InGa2AlO6 (Cm), neutral Al-on-Ga antisite (6-fold site), 30-atom cell, from the pure elements | DFT (PBEsol) | energy of formation -2.85 eV
W₂SSeTe₂ (P3m1), neutral Te vacancy defect (site 2 of 2), 24-atom supercell, elemental reference states | r2SCAN+rVV10 | energy of formation 1.97 eV
In<sub>2</sub>GaTe<sub>3</sub> (No. 164), neutral Va<sub>In</sub>, 24-atom cell, μ<sub>i</sub> = μ<sub>i</sub>(pure element) | r2SCAN meta-GGA | energy of formation 0.33 eV
InAl<sub>2</sub>As<sub>2</sub>P (No. 156), neutral P<sub>As</sub> (next to 3 Al and 1 In), 54-atom cell, μ<sub>i</sub> = μ<sub>i</sub>(pure element) | r2SCAN+D3(BJ) (remark: doubtful: it includes the strain energy of another functional's geometry) | energy of formation -0.07 eV
Sn<sub>3</sub>GeSi<sub>2</sub>N<sub>8</sub> (No. 6), neutral Va<sub>Si</sub> (site 2 of 2), 28-atom cell, μ<sub>i</sub> = μ<sub>i</sub>(pure element) | SevenNet-0 (machine-learned potential) | energy of formation 10.16 eV
In<sub>2</sub>Al<sub>2</sub>N<sub>3</sub>P (No. 8), neutral Va<sub>P</sub>, 32-atom cell, μ<sub>i</sub> = μ<sub>i</sub>(pure element) | DFT (PBE) (remark: doubtful: it includes the strain energy of another functional's geometry) | energy of formation 1.89 eV
molybdenum mononitride (No. 194), neutral Va<sub>Mo</sub> (site 2 of 2), supercell of 32 atoms, under nitrogen-rich conditions | DFT (PBE) (remark: doubtful: it includes the strain energy of another functional's geometry) | energy of formation -1.18 eV
chalcopyrite lithium indium ditelluride, neutral Va<sub>Li</sub>, 32-atom cell, μ<sub>i</sub> = μ<sub>i</sub>(pure element) | DFT-LDA (remark: doubtful: it includes the strain energy of another functional's geometry) | energy of formation 2.86 eV
Zr<sub>4</sub>Al<sub>2</sub>CN (No. 164), neutral Va<sub>Al</sub>, 32-atom cell, μ<sub>i</sub> = μ<sub>i</sub>(pure element) | DFT (PBE) (remark: doubtful: it includes the strain energy of another functional's geometry) | energy of formation 2.76 eV
TiNiAl<sub>4</sub> (No. 38), neutral C<sub>i</sub>, 36-atom cell, μ<sub>i</sub> = μ<sub>i</sub>(pure element) | TPSS (remark: doubtful: it includes the strain energy of another functional's geometry) | energy of formation 0.50 eV
SnGe<sub>4</sub>STe<sub>4</sub> (No. 8), neutral Va<sub>Ge</sub> (site 3 of 4), 30-atom cell, μ<sub>i</sub> = μ<sub>i</sub>(pure element) | PET-OMat-S (machine-learned potential) (remark: doubtful: it includes the strain energy of another functional's geometry) | energy of formation 0.49 eV
cubic titanium(II) hydride, neutral Va<sub>H</sub>, supercell of 48 atoms, under titanium-rich conditions | r2SCAN meta-GGA | energy of formation -0.06 eV